DFT results

Task: estimate the CCSD(T)//ωB97X-D3(BJ) result for the homogeneous gas reaction in which TaF5 and Zn(C2H5)2 swap ligands to yield Ta(C2H5)F4 and Zn(C2H5)F (remark: not checked against measurements).
Answer: enthalpy change from reactants to products at 298 K 48.7 kJ mol⁻¹

Task: estimate the PBE0-D3(BJ)//ωB97X-D3(BJ) result for the gas-phase reaction Al(CH3)3 + Si(NH2)(OSiH3)3 → Al(CH3)2(NH2) + Si(CH3)(OSiH3)3 (second reactant: a molecular model of an amino group on oxide; surface modeled: silicon oxynitride) (remark: not checked against measurements).
Answer: enthalpy change from reactants to products at 298 K -39.7 kJ mol⁻¹

Task: estimate the optB88-vdW//PBE0-D3(BJ) result for the gas-phase reaction Al(C2H5)2(dmap) → Al(dmap) + CH3CH2CH2CH3 (dmap: 1-dimethylamino-2-propoxide) (remark: not checked against measurements).
Answer: molar enthalpy of reaction at 298 K 120.7 kJ mol⁻¹

Task: estimate the ωB97M(2)//PBE0-D3(BJ) result for the gas-phase reaction CH3CH(CH3)NHCCH → CH3CHCH3 + CHCNH (remark: not checked against measurements).
Answer: molar enthalpy of reaction at 298 K 297.6 kJ mol⁻¹